Computed values

Pb6Sb6S17 (P21212) by HSE => calculated direct band gap 1.58 eV, calculated band gap with SOC 1.48 eV, calculated SOC-corrected minimum direct gap 1.48 eV
SmCo3B2 (#191) by r²SCAN => net moment of the non-4f electrons 0.00 μB per formula unit